Formula; Symmetry; System; Method; Remark; Result
Ta₅Ru₆Pt (010) surface; Immm; 10.2 Å thick film; PBEsol; -; E_vac − EF 4.27 eV
Sc3CuAl2; P4/mmm; (101) surface, 12.3 Å film; r2SCAN; -; density of states within about 0.2 eV of the Fermi energy 0.577 states/eV per atom
B2 RuAl; Pm3̄m; Gd at the Ru position, with 25% gadolinium; PBEsol+DMFT; -; "largest persistent d-electron local moment in the paramagnet 0.075 Bohr magnetons; max. instantaneous d moment 1.442 Bohr magnetons"
Ir₇Zn; Fm3̄m; neutral vacant Ir site (next to 10 Ir and 2 Zn), 32-atom supercell, Zn-rich conditions; PET-MAD-S 1.6 (machine-learned potential); -; ΔEf 1.36 eV
ordered Cs₀.₇₅Na₀.₂₅Te (010) surface; Immm; 16.1 Å thick film; mTASK; -; E_vac − EF 3.02 eV
Zn₂CuAg; Imma; -; r2SCAN; -; average volume per atom 14.1 Å3/atom
CaAgCuSi₂ (100) surface; I4̄m2; 6.2 Å thick film; r2SCAN+rVV10+SOC; -; E_vac − EF 4.11 eV
CuPSe; Pnma; -; PBEsol; without LO-TO splitting; highest Γ-point phonon frequency 421 cm⁻¹